Computed values

r²SCAN predicts that a cubic boron arsenide(1 1 0) slab has an ionisation energy of 5.28 eV.